Computed values

Within BEEF-vdW, a (010) slab of SnCdPbTe3 in Imm2 (film thickness 6.3 Å) is found to have an electron affinity χ of 4.16 eV. An isolated sheet of SnTi2Hf2S10 in C2/m (thickness of 2 layers) was studied in rev-vdW-DF2, where its electron affinity χ equals 5.97 eV. Within DFT (PBEsol), a (001) thin film of CaO2 (approx. thickness 14 Å, Ba instead of the outermost Ca) (remark: doubtful) is found to have an electron affinity χ of 0.59 eV. Within HSE06 hybrid DFT, a sheet of Pt3S2Te3Se (remark: doubtful) is found to have an electron affinity χ of 4.37 eV. A P_{Sb} center in a sheet of BiSbSeTe2 (1 out of 7) was studied in HSE12s (remark: doubtful), where its electron affinity χ equals 4.44 eV. Within DFT (PBEsol), a (110) slab of AgNa2Cl3 in I4/mmm (film thickness 11.1 Å) is found to have an electron affinity χ of 2.93 eV. An isolated sheet of ordered PbS0.5Te0.5 was studied in HSE06@PBE (remark: doubtful), where its electron affinity χ equals 2.94 eV. A (11-20) slab of SrLiP in P63/mmc (film thickness 8.7 Å) was studied in DFT (PBEsol), where its electron affinity χ equals 2.29 eV. A V_{Cl} (q = 0) center in a sheet of AlOCl (24-site supercell) was studied in DFT (PBEsol) (remark: doubtful), where its electron affinity χ equals 4.53 eV. A (100) slab of NaRbO in P4/nmm (film thickness 6.1 Å) was studied in SCAN, where its electron affinity χ equals 1.34 eV. A (010) slab of Pb3S2Se in P21/m (film thickness 4.2 Å) was studied in r2SCAN meta-GGA, where its electron affinity χ equals 2.99 eV. Within HISS, a (010) slab of AlIn2NP2 in Imm2 (film thickness 3.9 Å) is found to have an electron affinity χ of 3.48 eV.